compound; symmetry; case; theory; remark; ΔHf [eV/atom]
NiSeS; R-3m; sheet, layer number N = 1; HSE06+D3(BJ); doubtful: it includes the strain energy of another functional's geometry; -0.3
lanthanum yttrium oxide; R-3; -; MACE-MPA-0 (machine-learned potential); -; -3.6
Co4Pd3Mn2; C2/m; -; DFT-PBEsol; -; 0.1
Ba2AuN; R3m; -; PBEsol+D3(BJ); doubtful: it includes the strain energy of another functional's geometry; -0.7